Calculations on the reaction Hhfac* → hfac* + H* on Ir(100) (Hhfac: hexafluoroacetylacetone (enol), hfac: hexafluoroacetylacetonate) with rev-vdW-DF2 (remark: not checked against measurements) yield a ΔE<sub>rxn</sub> (species adsorbed separately) of -0.14 eV.
Calculations on Sn randomly substituted for Ta in tantalum [Im-3m, cubic] (3.0 per 100 lattice sites) with GGA-PBEsol yield a closest Sn···Sn contact of 3.10 Å, a shortest Sn–Ta distance of 2.85 Å and a closest Ta···Ta contact of 2.72 Å.